Compound  Symmetry  System  Theory  Remark  Gallium-69 hyperfine parameter along the principal axis of weakest coupling [MHz]  Middle principal value of A(⁶⁹Ga) by magnitude [MHz]  ⁶⁹Ga A-tensor eigenvalue of largest magnitude [MHz]
ZB gallium(III) arsenide  -  As vacancy defect complexed with Zn at the Ga position, charge +1, spin 1/2, about Cs symmetry, nucleus: Ga with 4 As at 2.45 to 2.47 Å, 4.04 Å from the atom with the most spin  DFT-HSE06  this charge is never the stable one; the isotropic part lacks core polarization  57.5  58.9  72.1
wurtzite gallium(III) nitride  P63mc, hexagonal  Os at the Ga position, charge +2, spin 1/2, about Cs symmetry, nucleus: Ga with 4 N at 1.91 to 2.06 Å, 3.17 Å from the atom with the most spin, mean of 2 alike  DFT-HSE06  the isotropic part lacks core polarization  41.2  41.5  61.0
zinc-blende GaP  F-43m  Cr on Ga's site, charge -2, spin 5/2, about Td symmetry, nucleus: Ga with 4 P at 2.31 to 2.38 Å, 3.83 Å from the atom with the most spin, mean of 12 alike  DFT-HSE06  the isotropic part lacks core polarization  33.7  33.9  35.7
β-gallia  -  Ti at the Ga position complexed with Ge at the Ga position, charge +1, spin 1/2, on the Ga site with 4 O at a mean 1.84 Å and the Ga site with 6 O at a mean 2.00 Å, about C1 symmetry, nucleus: Ga with 6 O at 1.93 to 2.04 Å, 3.11 Å from the atom with the most spin  DFT-HSE06  rough, as it's sensitive to the k-mesh; the isotropic part lacks core polarization  76.5  77.1  79.7